Calculated properties

crystal & system & method & remark & result \\
\hline
α-cristobalite SiO2(101) with 2.4 OSiMe3 and 2.4 OH per nm² & reaction O-H* + ZnEt2 → O-ZnEt* + C2H6 (first ligand exchange), 1.63 nm² cell & transition-state theory on HSE06-D3(BJ)//r2SCAN+rVV10 with a CCSD(T) cluster correction & r2SCAN+rVV10 missed its lab check on barriers & log10 reaction rate (s⁻¹ per free site, from the gas, 1 Torr, 100 °C) -3.7; log10 reaction rate (s⁻¹ per free site, from the gas, 1 Torr, 200 °C) -3.1; log10 reaction rate (s⁻¹ per free site, from the gas, 1 Torr, 300 °C) -2.7; log10 reaction rate (s⁻¹ per free site, from the gas, 1 Torr, 400 °C) -2.3; log10 of the rate constant (s⁻¹) for reaction from the adsorbed state at 100 °C 0.1; log10 of the rate constant (s⁻¹) for reaction from the adsorbed state at 200 °C 2.6 \\
Ge(100)-(2×1), with one I on each dimer atom & etch step (*Ge)2(*GeI)GeI + H2O(g) → (*Ge)2GeI(OH) + *GeHI (H2O breaking the Ge-Ge dimer bond), 1.28 nm² cell & transition-state theory on rev-vdW-DF2//r2SCAN+rVV10 & r2SCAN+rVV10 missed its lab check on barriers & log10 of the rate per empty site in s⁻¹ for gas-phase reactant at 1 Torr crossing the barrier at 25 °C -27.5; log10 of the rate per empty site in s⁻¹ for gas-phase reactant at 1 Torr crossing the barrier at 250 °C -14.8; log10 of the rate per empty site in s⁻¹ for gas-phase reactant at 1 Torr crossing the barrier at 600 °C -7.8; log10 of the rate constant (s⁻¹) from the adsorbed state at 25 °C -20.6 \\